Crystal & Symmetry & System & Functional & Remark & Result \\
\hline
Sn2Ge3Se2Te3 & R3m & (11-20) surface, 4.2 Å film & GGA-PBEsol & - & VBM depth below vacuum 4.65 eV \\
CdHg$_{4}$Se$_{3}$Te$_{2}$ & Imm2 & (100) slab, 8.9 Å thin film & LDA & - & VBM depth below vacuum 5.43 eV \\
La$_{3}$YNi$_{8}$ & Cm & - & BEEF-vdW & - & density of states within about 0.4 eV of the Fermi energy 0.663 states/eV per atom \\
KCl$_{2}$ & C2/m & (010) slab, 8.7 Å thin film & LDA & - & electron affinity χ 4.03 eV \\
YbMn$_{2}$Ge$_{2}$ & I4/mmm & neutral Ge vacancy defect, 25 atoms per supercell, pure elements as reference & MACE-MPA-0 (machine-learned potential) & - & E$_{form}$ 2.39 eV \\
Hf$_{2}$TaNbO$_{8}$ & Cmm2 & neutral O vacancy defect (site 4 of 4), 24 atoms per supercell, pure elements as reference & GGA-PBEsol & - & E$_{form}$ 5.79 eV \\
Cu$_{3}$Nb$_{2}$O$_{8}$ & P$\bar{1}$ & - & PBEsol+DMFT & not the ground state & largest local d moment surviving at long times in the paramagnet 0.932 Bohr magnetons; max. instantaneous d moment 0.980 Bohr magnetons \\
GaBNP & P3m1 & (11$\bar{2}$0) slab, 7.9 Å thin film & HSE & - & specific surface energy 1.08 J m-2 \\
CoFe & P$\bar{6}$m2 & Ni on the Fe site, 1-in-18 replacement & r²SCAN & - & energy of substitution -0.55 eV \\
Ca$_{2}$Pd$_{3}$Zn & R$\bar{3}$m & - & vdW-DF3-opt1 & - & density of states within about 0.4 eV of the Fermi energy 0.345 states/eV per atom \\
AgZn$_{4}$ & C2/m & (001) slab, 5.5 Å thin film & HSE12s & doubtful: it includes the strain energy of another functional's geometry & specific surface energy 0.97 J m-2 \\
Au$_{3}$In$_{5}$Sn & - & (010) film, approximately 14 Å thick, {110} in cubic notation, with silver replacing the outermost indium & LDA & - & density of states within about 0.2 eV of the Fermi energy 0.339 states/eV per atom \\